DFT results

Q: What does rSCAN give for Ge7 Si1 (space group #8) (under uniaxial strain of +1.5% in the [100] direction)?
A: The E_strained − E_unstrained is 2.321 meV atom⁻¹ and the uniaxial stress σ (positive in tension) is 2.235 GPa.

Q: What does MACE-MPA-0 (machine-learned potential) give for HfZr3O8 (space group P1) (+1.5% biaxial strain in the (001) plane)?
A: The E_strained − E_unstrained is 6.996 meV atom⁻¹ and the mean in-plane stress (negative in compression) is 6.357 GPa.

Q: What does PET-OMat-S (machine-learned potential) give for Al1 Cu2 Ga1 Se4 (space group #39) ((001) biaxial strain, ε∥ = +3.6%, ε⊥ = 0)?
A: The E_strained − E_unstrained is 21.39 meV atom⁻¹ and the mean in-plane stress (negative in compression) is 3.883 GPa.

Q: What does SevenNet-0+D3(BJ) (machine-learned potential) give for C8H8N18O8 (space group P-1) (-1% biaxial strain in the (001) plane) (remark: doubtful: it relaxed to a cell whose proportions differ from the given one's by over 8%)?
A: The E_strained − E_unstrained is 0.060 meV atom⁻¹ and the mean in-plane stress (negative in compression) is -0.104 GPa.

Task: estimate the r²SCAN result for Cd4 Hg1 Se2 Te3 (space group #160) (+3.6% strain along [11-20], no Poisson relaxation).
Answer: E_strained − E_unstrained 7.955 meV atom⁻¹ and uniaxial stress σ (positive in tension) 2.282 GPa

Q: What does GGA-PBEsol give for cubic SrVO3 ([110], [001] shear strain component = +4.5%) (remark: doubtful)?
A: The E_strained − E_unstrained is 8.187 meV atom⁻¹ and the shear stress is 5.321 GPa.

Task: estimate the r2SCAN+D3(BJ) result for Ga8 S3 Se4 Te1 (space group #156) ((0001) biaxial strain, ε∥ = -2.4%, ε⊥ = 0).
Answer: E_strained − E_unstrained 12.77 meV atom⁻¹ and mean in-plane stress (negative in compression) -3.572 GPa

Q: What does PET-MAD-S 1.6 (machine-learned potential) give for pyrochlore Bi2Ir2O7 (under uniaxial strain of -0.8% in the [111] direction)?
A: The E_strained − E_unstrained is 0.559 meV atom⁻¹ and the uniaxial stress σ (positive in tension) is -1.851 GPa.

Q: What does PET-OMAD-S (machine-learned potential) give for thortveitite-type In2Si2O7 (under uniaxial strain of -0.8% in the [001] direction)?
A: The E_strained − E_unstrained is 0.323 meV atom⁻¹ and the uniaxial stress σ (positive in tension) is -1.067 GPa.

Task: estimate the PET-OMAD-S (machine-learned potential) result for LiHg2InSe2S2 (space group P-4) (-1% biaxial strain in the (001) plane).
Answer: E_strained − E_unstrained 0.695 meV atom⁻¹ and mean in-plane stress (negative in compression) -0.444 GPa

Task: estimate the r2SCAN+D3(BJ) result for Pt1 S3 Se3 Sn2 (space group #156) (under uniaxial strain of -0.5% in the [1-100] direction).
Answer: E_strained − E_unstrained 0.237 meV atom⁻¹ and uniaxial stress σ (positive in tension) -0.625 GPa

Q: What does HSE06+D3 give for cinnabar (HgS) (space group P3221) (+0.75% biaxial strain in the (11-20) plane)?
A: The E_strained − E_unstrained is 0.208 meV atom⁻¹ and the mean in-plane stress (negative in compression) is 0.249 GPa.